Calculated properties

Calculations on a substrate-free ZrO2 film 6 cation layers thick, cut parallel to the (-111) plane of the monoclinic P21/c crystal (with 2 H2O taken up on each face, doped with 1 Si for Zr per 44 Å² cell, dopants in the middle layers) with r²SCAN+rVV10 (remark: not checked against measurements; sensitive to the arrangement of H; the k-mesh can miss a band edge) yield an ionisation energy on the higher-vacuum-level side of 6.68 eV, an ionisation energy on the lower-vacuum-level side of 6.22 eV, an electron affinity χ on the side with the higher vacuum level of 2.65 eV, an EA (lower-vacuum-level face) of 2.18 eV and a calculated bandgap energy (counting any surface states) of 4.04 eV.
Calculations on the reaction O-H* + O-SiMe2Cl* → (O)2SiMe2* + HCl (later ligand exchange; following O-H* + SiMe2Cl2 → O-SiMe2Cl* + HCl; the grafted Si is bonded to one O of the surface) on amorphous SiO2 with 4.1×10¹⁴ OH/cm² (1.45 nm² slab cell) with transition-state theory on HSE06-D3(BJ)//r²SCAN+rVV10 (remark: r2SCAN+rVV10 missed its lab check on barriers; one patch of a glass that a learned potential made) yield a base-10 logarithm of the barrier-crossing rate constant in s⁻¹ at 100 °C of -6.8, a base-10 logarithm of the barrier-crossing rate constant in s⁻¹ at 200 °C of -2.9, a base-10 logarithm of the barrier-crossing rate constant in s⁻¹ at 300 °C of -0.4 and a base-10 logarithm of the barrier-crossing rate constant in s⁻¹ at 400 °C of 1.4.
Calculations on an In atom (bonded to 5 O; to 6 O without the defect; 2.34 Å from the defect) at interstitial H (charge -1; as a hydroxyl; nearest metals In at 2.3 Å, In at 2.6 Å, In at 2.7 Å, In at 2.9 Å and In at 3.0 Å) in non-crystalline In2O3 with DFT-r2SCAN (remark: not checked against measurements; a learned potential made the glass; metals trap two of the electrons, and in HSE06 such forms are almost never as stable as charge +1; includes a lasting rearrangement of the glass; without the cell's charged background, about 0.2 eV higher per unit of positive charge; with the core hole its sign may differ) yield an In 1s XPS binding energy shift (initial-state approximation) referenced to the mean of all In sites in the defect-free film of 0.12 eV and a defect-induced initial-state shift in the In 1s binding energy of the same atom of 0.09 eV.
With DFT-HSE06, we obtain for oxygen vacancy with incorporated fluorine near the interface between amorphous HfO2 and the amorphous Al2O3 beneath it (at a depth of 5.5 Å in amorphous HfO2 from interface 1) (remark: one site in one model; a lower structure may be missing; includes a wider rearrangement of the stack; not checked against measurements) a reaction energy for defect passivation using F2 molecules as source or sink of atoms, Fermi level at the middle of the amorphous HfO2 band gap (exothermic negative) of -4.39 eV and a passivation reaction energy with HF as source and 1/2 H2 as by-product, EF at mid-gap of amorphous HfO2 (negative if exothermic) of -1.48 eV.
With r²SCAN with half a core hole, we obtain for an O atom (neighbours Ga at 1.82 Å (which has 4 O), Ga at 1.95 Å (5 O), Ga at 1.98 Å (5 O)) in amorphous In-Ga-Zn oxide (In:Ga:Zn = 1:2:1) (defect-free, quenched sample 8, 1 eV broadening, energy scale calibrated to ZnO's measured peak) (remark: such values missed their lab check; a learned potential made the glass) an O K-edge absorption onset at a cross section of 0.25 Mb of 532.73 eV, an O K-edge XAS intensity-weighted average energy (IWAE, 528–548 eV) of 539.29 eV, an E_peak (O K-edge XAS, peak 1 of 3) of 535.2 eV, a hν at the 2nd of 3 O K-edge absorption maxima of 538.5 eV and an oxygen K-edge NEXAFS peak position (3rd peak out of 3) of 540.8 eV.
With RPBE on rescaled PBEsol geometries, we obtain for the step along [0001] on the (10-10) surface of Co (P63/mmc) (unreconstructed, terrace ending in a close pair of planes, one layer high, from the vicinal (6-1-50) surface with terraces 13.5 Å wide, second lowest-energy edge termination in PBEsol, whose least coordinated atom is Co with 5 neighbours) (remark: the same calculation in r2SCAN+rVV10 missed its lab check) a step energy per repeat unit along the edge of 902 meV and a step line energy of 221.9 meV/Å.
With PBEsol (partly with r²SCAN force constants) + T-matrix and Boltzmann transport, we obtain for Cr incorporated on the Al sublattice in α-aluminium oxide (defect charge -1, spin moment 4 μB, concentration 1·10²⁰ cm⁻³, neglecting scattering by free electrons and holes) (remark: the same calculation in r2SCAN missed its lab check on dopants that give free carriers; leaves out scattering by the defect's spin or reorientation; sensitive to a small gap between the defect's levels) an average defect scattering rate of 2 THz phonons from mass contrast alone of 0.076 ns⁻¹, an average defect scattering rate of 3 THz phonons from mass contrast alone of 0.47 ns⁻¹, an average defect scattering rate of 4 THz phonons from mass contrast alone of 2.0 ns⁻¹, an average defect scattering rate of 6 THz phonons from mass contrast alone of 33 ns⁻¹, an average defect scattering rate of 8 THz phonons from mass contrast alone of 59 ns⁻¹ and an average defect scattering rate of 12 THz phonons from mass contrast alone of 28 ns⁻¹.
Calculations on Sn on Ga's site next to interstitial H in zinc-blende GaAs (F-43m) (charge +1, spin 1/2, about C3v symmetry, nucleus: Ga with 4 As at 2.44 to 2.48 Å and 1 H at 2.74 Å, 4.1 Å from the atom with the most spin, mean of 3 alike) with PBEsol on HSE06 geometries (remark: this charge is never the stable one; the isotropic part lacks core polarization) yield an A_iso(⁶⁹Ga) of 55.4 MHz and a b(⁶⁹Ga) (axial hf term, A∥ = a + 2b) of 2.01 MHz.
With LAK on r²SCAN geometries, we obtain for an O atom (bonded to 4 In at 2.07 to 2.55 Å) in a-In-Zn-O (cation ratio In:Zn = 5:1) (quenched, defect-free, sample ID 3) (remark: such values missed their lab check; a learned potential made the glass) a ¹⁷O quadrupole coupling constant (C_Q) of 3.23 MHz.
With r²SCAN on r²SCAN+rVV10 geometries, we obtain for the reaction Si-CH3 + CH3OH → Si-OCH3 + CH4 of one molecule with one Si-CH3 bond in amorphous Si40C44H60 (SiC:H, [H] = 42 at.%) (mean value for 3 representative bonds) (remark: barely checked against measurements; the glass is a bond-switching model; probably about 0.2 eV too low, to judge by coupled cluster on molecules) a transition state energy ETS (referenced to the free gas and pristine glass) of 3.00 eV and an Ea (from the molecule's lowest state next to the bond) of 2.24 eV.
Calculations on Sb in place of one Ni atom 5.0 Å below the Ni/Si-terminated NiSi(010) surface (axes b < a < c) with RPBE on rescaled rev-vdW-DF2 geometries (remark: the same calculation in rev-vdW-DF2 missed its lab check on pure metals) yield a substitution energy of Sb for Ni (Sb referenced to gas-phase SbH3 minus 3/2 H2, Ni to ferromagnetic bulk Ni) of 3.38 eV.
With r²SCAN molecular dynamics, we obtain for the recoil ejection of NH3 from the surface of initially bare β-Si3N4(10-10), then modified (added HF: 6.8 per nm²) (kick along the outward normal to the group NH3 as a whole, which has no covalent bonds to the surface and whose N lies 0.69 Å below the highest atom, 1.32 nm² cell at 0 K) (remark: not checked against measurements; may be off, as the trajectory didn't conserve energy well) an estimated outward translational kinetic energy of emitted NH3 far from the surface, given a recoil of 0.4899 eV of 0.01 eV.
Calculations on the dissociation of adsorbed SiH3N(CH3)2 into adsorbed N(CH3)2 and SiH3 on the Co/Si-terminated CoSi(100) surface bearing 3.4 CH2CHCH2 per nm² (simulation cell of 1.17 nm² in the surface plane) with harmonic transition-state theory on optB88-vdW//rev-vdW-DF2 (remark: the same calculation in rev-vdW-DF2 missed its lab check on clean surfaces' barriers; the layer rearranges into a higher form than its reference, and a lower one may exist; only an estimate, as no saddle converged; may be too fast, as any rise to the separated fragments isn't counted) yield a base-10 logarithm of the reaction probability per incident gas molecule at 300 °C, if not blocked by the layer of -13.0.
Calculations on thermal ALD of Mo5Si3 on Si-terminated Mo5Si3(110) using MoF5 and then SiH3Cl (doses: 10 Pa for 2 s then 100 Pa for 10 s, with 5 s purges) with a mean-field microkinetic model on r²SCAN+rVV10//rev-vdW-DF2 (worse than guessing on published processes) (remark: this model missed its lab check; growth from the precursor alone may be false; some by-products' volatility is assumed; saturation is unsure, as dense layers rebuild the surface; no growth of Mo5Si3; that may be false, as this functional puts deposition too far uphill; the outcome rests on a by-product's vapour pressure, which is very unsure) yield a net Mo growth per cycle at 200 °C of 0.080 atoms/nm² and a net Si growth per cycle at 200 °C of 0.00 atoms/nm².
With transition-state theory with Eckart tunneling on PW6B95-D3(BJ)//ωB97X-D3(BJ), we obtain for the gas-phase protolysis Ti(CH3O)2I2 + CH3OH → Ti(CH3O)3I + HI (remark: the same calculation in ωB97M-V missed its lab check on rates) a log10 k at 100 °C (high-pressure limit, k in cm³ molecule⁻¹ s⁻¹) of -15.4, a log10 k at 200 °C (high-pressure limit, k in cm³ molecule⁻¹ s⁻¹) of -15.3, a log10 k at 300 °C (high-pressure limit, k in cm³ molecule⁻¹ s⁻¹) of -15.2 and a log10 k at 400 °C (high-pressure limit, k in cm³ molecule⁻¹ s⁻¹) of -15.1.
With rev-vdW-DF2, we obtain for CF3CHO on I-precovered Ir(111) (2.9 I/nm²) (simulation cell of 1.03 nm² in the surface plane) (remark: this method missed its lab check on clean surfaces) an adsorption energy, with more negative values meaning stronger binding of -1.18 eV and a shift in adsorption energy vs. the clean surface (positive if weaker) of -0.05 eV.